Calculated properties

According to r2SCAN, Y2Pt4PbGa in P-3m1 has a volume of 20 Å³ per atom.
At the r2SCAN level, Ca3HfSnO7 in I4mm shows a formation energy of -3.0 eV per atom.
According to HSE06, Ir2ZnGa in Fm-3m has a volume of 14 Å³ per atom.
According to vdW-DF-cx, LiCu7O4 in C2/m has a hole mass (harmonic mean over directions) of 0.470 m_e.
At the PBEsol level, Pb4BiSbBr2 in P2/m shows a theoretical band gap of 0.0 eV.
At the LDA level, KNaMnCl6 in P312 (remark: doubtful: it includes the strain energy of another functional's geometry) shows a formation energy of -1.5 eV per atom.
According to MACE-MPA-0 (machine-learned potential), CrIr2 in Cm has a shear modulus (Hill average) of 177.9 GPa, a Young's modulus (Hill average) of 444.7 GPa, a Poisson's ratio (Hill average) of 0.250, a longitudinal speed of sound in a polycrystal of 5.484 km/s, a transverse speed of sound in a polycrystal of 3.167 km/s and an elastic Debye temperature of 438.3 K.
At the HSE12 level, PdSe2 in P63/mmc shows a theoretical band gap of 0.0 eV. When PdSe2 (Pbca) is measured, the band gap is 0.4 eV (thermal gap).
At the PBEsol level, TaMoCo5Pt in P4/mmm shows a formation energy of -0.2 eV per atom.
According to EAM (force field), NiAu in R-3m has a volume of 14 Å³ per atom.
According to MACE-MPA-0 (machine-learned potential), MgTaRuCu in F-43m (remark: without LO-TO splitting) has a highest zone-center phonon frequency of 303 cm⁻¹.
At the r2SCAN level, PdNi5Te6Se2 in R3m (+2% (0001) biaxial strain) shows a density of states within about 0.4 eV of the Fermi level of 0.606 states/eV per atom, an energy relative to the unstrained cell of 5.855 meV/atom and a mean in-plane stress, positive in tension of 2.287 GPa.